Al1 Cu2 S4 Sr1 (I-42m) by DFT (r2SCAN) -> quadrupole coupling size (Cu) 8.58 MHz, highest NQR line (Cu) 4.29 MHz, field gradient Vzz (Al) -0.23 ×10²¹ V/m², field gradient's asymmetry (Al) 0.00, quadrupole coupling size (Al) 0.798 MHz, highest NQR line (Al) 0.239 MHz
Ge1 Si1 Ti2 (Amm2) by DFT (r2SCAN) -> field gradient Vzz (Ge) -4.02 ×10²¹ V/m², field gradient's asymmetry (Ge) 0.26, quadrupole coupling size (Ge) 19.0 MHz, highest NQR line (Ge) 3.15 MHz, field gradient Vzz (Si) -1.71 ×10²¹ V/m², field gradient's asymmetry (Si) 0.29
Ba2HfRuO6 (Fm-3m) by DFT (r2SCAN) -> nearest neighbours (Ru–O) 2.01 Å, nearest neighbours (Hf–O) 2.08 Å, nearest neighbours (Ba–O) 2.89 Å
Sn1 Te2 (P-3m1) by r2SCAN+rVV10 -> states at the Fermi level per eV per atom of its element (Sn 5s) 0.10, states at the Fermi level per eV per atom of its element (Sn 5p) 0.020, states at the Fermi level per eV per atom of its element (Te 5s) 0.007, states at the Fermi level per eV per atom of its element (Te 5p) 0.40